BaCuPS4 in I-4, neutral P vacancy, 28-atom cell, from the pure elements; HSE06 (remark: doubtful: it includes the strain energy of another functional's geometry); formation energy 2.05 eV
Ba2SnBiO6 in Fm-3m, neutral tin antisite on the bismuth site, 40-atom cell, chemical potentials of the pure elements; TM (remark: doubtful: it includes the strain energy of another functional's geometry); formation energy -2.28 eV